formula & symmetry & case & method & remark & result \\
\hline
AlN(0001) with Al on-top site coverages θ(OH) = 0.75 and θ(H$_{2}$O) = 0.25 & - & band of the Al-O stretch of OH2 bonded to Al (mixed with the motion of the slab's own bonds; 2 modes per cell), simulation cell of 1.0 nm² & GGA-PBEsol & not checked against measurements; the slab has an unscreened polarization field & infrared intensity I$_{⊥}$ (per cell, field perpendicular to the surface plane) 6.6 km/mol \\
amorphous In-Zn oxide (In:Zn = 1:1) & - & Zn atom (neighbours O at 1.94, 1.95, 1.97 and 2.03 Å; nearest metal Zn at 2.82 Å; 4.09 Å from the defect) at interstitial H (charge 0; as H on metal; nearest metals Zn at 1.7 Å, In at 2.1 Å, Zn at 2.4 Å, Zn at 2.9 Å and In at 3.0 Å) & HSE06 on r²SCAN geometries & a learned potential made the glass; the structure isn't a minimum in HSE06; this form is never the stable one in HSE06 & atomic s spin population ρ$_{s}$ in the PAW sphere 0.001 electrons; p-electron spin moment of the atom within its PAW sphere 0.004 electrons; d spin density integrated over the atom's PAW sphere 0.005 electrons \\
transfer of one hydrogen atom from adsorbed AlH(N(CH$_{3}$)$_{3}$) to the Al/Ir-terminated IrAl(110) surface (leaving adsorbed Al(N(CH$_{3}$)$_{3}$)) & - & - & harmonic transition-state theory on rev-vdW-DF2 & this method missed its lab check on barriers; a bond is so stretched that an adsorbate may be little more than its pieces & log10 of the forward rate coefficient in s⁻¹ at 200 °C 12.7; log10 of the forward rate coefficient in s⁻¹ at 300 °C 12.8; log10 of the forward rate coefficient in s⁻¹ at 400 °C 12.9 \\
SiC & F-43m & recoiling C atom, bonded to 4 Si, 184-atom cell at 0 K, kicked about 3° off [111], 68° from pointing at a bonded neighbour, on a line that passes 1.6 Å from the Si atom 3.2 Å ahead & r²SCAN molecular dynamics & - & peak displacement of the struck atom (11.9 eV recoil) 1.63 Å; peak displacement of the struck atom (14.3 eV recoil) 1.85 Å; peak displacement of the struck atom (17.2 eV recoil) 2.97 Å; peak displacement of the struck atom (18.8 eV recoil) 3.25 Å; peak displacement of the struck atom (20.6 eV recoil) 4.13 Å; peak displacement of the struck atom (22.6 eV recoil) 5.99 Å \\
gaseous Zr(NMe2)(OH)2 & - & name: (dimethylamido)dihydroxozirconium & CCSD(T)//ωB97X-D3(BJ) & not checked against measurements; more diffuse functions might bind the anion more & adiabatic electron affinity 0.37 eV; VDE (anion) 0.40 eV \\
amorphous In-Ga-Zn oxide (In:Ga:Zn = 1:3:6) & - & O atom (bonded to 1 In and 2 Zn; 2.76 Å from the defect) at interstitial H (charge +1; as a hydroxyl; nearest metals Ga at 2.3 Å, Zn at 2.5 Å, In at 2.6 Å, In at 2.9 Å and Ga at 2.9 Å) & LAK on r²SCAN geometries & such values missed their lab check; a learned potential made the glass & C_Q (e²qQ/h) of ¹⁷O 5.32 MHz \\
gaseous CoOI & - & name: iodooxocobalt & r²SCAN-D4//ωB97X-D3(BJ) & not checked against measurements & ionization energy (adiabatic, cation rearranged) 9.82 eV; adiabatic electron affinity 2.66 eV \\
amorphous-phase InGaZnO$_{4}$ & - & O atom (neighbours Ga at 1.90 Å (which has 4 O), In at 2.12 Å (5 O), In at 2.30 Å (5 O), In at 2.59 Å (6 O); 3.93 Å from the defect) at an O vacancy (charge +2; the missing O was bonded to 1 In, 1 Ga and 1 Zn; nearest metals In at 2.2 Å, Ga at 2.4 Å, Zn at 2.7 Å, Zn at 2.8 Å and In at 3.2 Å) & LAK with a full core hole on r²SCAN geometries & such values missed their lab check; a learned potential made the glass & E$_{onset}$(with defect) − E$_{onset}$(without defect) for the same atom's O K-edge absorption 0.26 eV; O K-edge NEXAFS centroid shift referenced to the same atom without the defect -0.58 eV \\
splitting of chemisorbed SiF$_{2}$I into adsorbed SiFI and a fluorine adatom on Si-terminated NbSi$_{2}$(10$\bar{1}$2) & - & - & harmonic transition-state theory on r²SCAN+rVV10//rev-vdW-DF2 & the same calculation in rev-vdW-DF2 missed its lab check on barriers & log10 of the forward rate coefficient in s⁻¹ at 200 °C 5.8; log10 of the forward rate coefficient in s⁻¹ at 300 °C 7.0; log10 of the forward rate coefficient in s⁻¹ at 400 °C 7.9; log10 of the reverse rate constant in s⁻¹ at 300 °C, per site at unit coverages 9.5 \\
individual Ru adatom on Co(0001) in the presence of 0.25 ML of coadsorbed C & - & - & RPBE & not checked against measurements; the adatom is metastable, as it's lower once it enters or rearranges the surface; it may sink or react before it hops; the added element's arrangement is assumed & lowest hopping diffusion barrier 1.255 eV \\
cubic RhAl & Pm$\bar{3}$m & unsupported (110) film with a thickness of 0.63 nm, made, 3 atomic planes, ordered array of 8 F adatoms per nm² on the upper surface & PBEsol on rescaled r²SCAN geometries & - & DOS at E$_{F}$ per conductor atom 0.351 states/(eV atom) \\
P6_3mc GaN & - & (0001) film, biaxial in-plane strain of -3% & r²SCAN & not checked against measurements & a 3.088 Å; lattice parameter c 5.260 Å \\
gas-phase dissociative electron attachment e⁻ + iPrCpH → C7H9 (SMILES C[CH]C1=CC=CC1) + CH3⁻ & - & parent molecule: 1-isopropylcyclopentadiene & PBE0-D3(BJ)//ωB97X-D3(BJ) & not checked against measurements & thermodynamic energy threshold E$_{thr}$ at 0 K 2.76 eV \\
gaseous IrClBr3 & - & name: tribromochloroiridium & r²SCAN-D4//ωB97X-D3(BJ) & not checked against measurements & VDE (anion) 4.12 eV \\
vitreous Si$_{2}$N$_{2}$O & - & one triplet O2 molecule, at rest in the lowest-energy site of one cell, centered 3.23 Å from the nearest atom of the pristine glass, shortest O–O contact 3.07 Å & r²SCAN+rVV10 & a learned potential made the glass; the search can miss sites where the gas takes an electron or reacts & harmonic vibrational frequency of the guest's highest mode with the glass atoms frozen 1620 cm-1; 2nd highest harmonic frequency of the guest (host atoms fixed) 110 cm-1; 3rd highest harmonic frequency from the guest-only partial Hessian 90 cm-1; rigid-host harmonic frequency ω of guest mode 4 (in descending order of frequency) 60 cm-1; rigid-host harmonic frequency ω of guest mode 5 (in descending order of frequency) 60 cm-1; rigid-host harmonic frequency ω of guest mode 6 (in descending order of frequency) 50 cm-1 \\
one Sb atom on free-standing monolayer 1T-TiS2 with one S vacancy in the upper face & - & - & rev-vdW-DF2 on r²SCAN+rVV10 geometries & the same calculation in r2SCAN+rVV10 missed its lab check & depth of the deepest binding site below the free-atom energy (positive if bound) 2.50 eV; E$_{TS}$ − E$_{free}$ atom for penetration through the sheet 0.36 eV; ΔE at the most stable site, relative to an adatom on the defect-free sheet -0.61 eV; ΔE$_{TS}$ for passing through the sheet (ref. adatom on pristine sheet) 2.25 eV \\